Simulation summary

With r2SCAN+U, we obtain for the (110) surface of Ni3Mn3V4O16 (C2221) a surface energy of 0.89 J/m2.

Calculations on the (010) surface of BaCaH4 (Pnma) with r²SCAN (remark: perhaps lowered by a distortion) yield a surface energy of 0.35 J/m2.